## tetragonal CsO2 (space group I4/mmm)
GGA-PBEsol results
DOS near EF (about ±0.4 eV): 1.439 states/eV per atom

## wurtz-kesterite Ag2FeSiS4, Bi_{Si}, 1 in 4
HSE results
remark: doubtful: it includes the strain energy of another functional's geometry
ΔE_sub: 3.00 eV

## Sr6Sb3O2 (space group I4/mmm), (101) surface, 14.6 Å film
HISS results
DOS near EF (about ±0.2 eV): 0.528 states/eV per atom

## orthorhombic MgPt3O6 (space group Cmmm)
HSE results
calculated largest energy gap near the Fermi level: 1.277 eV
calculated HOMO-LUMO energy gap ΔEHL: 1.277 eV